Simulation summary

Within rev-vdW-DF2, an ordered monolayer of the carboxylic acid C13H26O2 (R-COOH → RCOO* + ½ H2, R = dodecyl) on clean Ru(10-10) single-crystal surface (1-molecule cell, 4.36 molecules/nm²) (remark: this kind of calculation missed its lab check; such tilts were far too large) is found to have a chain tilt θ_t away from the perpendicular to the surface of 40 deg.

Within rev-vdW-DF2, an ordered monolayer of the phosphonic acid C6H6F9O3P (R-PO(OH)2 → RPO3H* + H*, R = 1H,1H,2H,2H-perfluorohexyl, H* on a surface anion) on bare wurtzite ZnO(10-10) (1-molecule cell, 2.98 molecules/nm²) (remark: this kind of calculation missed its lab check; such tilts were far too large) is found to have a chain tilt θ_t away from the perpendicular to the surface of 48 deg.

Within rev-vdW-DF2, an ordered monolayer of the phosphonic acid C12H27O3P (R-PO(OH)2 → RPO3H* + ½ H2, R = dodecyl) on bare Ni(111) (4.81 molecules per nm², 1 per cell) (remark: this kind of calculation missed its lab check; such tilts were far too large) is found to have a chain tilt θ_t away from the perpendicular to the surface of 20 deg.

Within rev-vdW-DF2, an ordered monolayer of the phosphonic acid C11H25O3P (R-PO(OH)2 → RPO3H* + ½ H2, R = undecyl) on bare Ir(111) (3.93 molecules per nm², 1 per cell) (remark: this kind of calculation missed its lab check; such tilts were far too large) is found to have a chain tilt θ_t away from the perpendicular to the surface of 47 deg.